First-principles data

## wurtzite GaN (space group No. 186), S–vacancy defect pair (S_{N}–V_{Ga}), charge -1, spin 1/2, about C1 symmetry, nucleus: Ga with 4 N at 1.93 to 1.96 Å, 1.93 Å from the atom with the most spin
PBEsol on HSE06 geometries results
remark: the isotropic part lacks core polarization
Fermi contact term for ⁶⁹Ga: -76.1 MHz
anisotropic part (A∥ − a_iso)/2 of the ⁶⁹Ga hyperfine interaction: 1.29 MHz